First-principles data

[GGA-PBE] Ti2SiGe [Pmmm], +1.2% biaxial strain in the (100) plane: a = 3.628 angstrom, b = 3.836 angstrom, lattice parameter c = 4.500 angstrom, mass density = 5.209 g/cm3, mean NN distance = 2.640 angstrom, min. Si–1NN distance = 2.640 angstrom
[GGA-PBE] mu-Nb7Co6, +0.75% biaxial strain in the (0001) plane: a = 5.010 angstrom, lattice parameter c = 25.92 angstrom, mass density = 8.876 g/cm3, mean NN distance = 2.547 angstrom, min. Co–1NN distance = 2.441 angstrom, longest center-to-vertex distance in the Co coordination polyhedron = 3.024 angstrom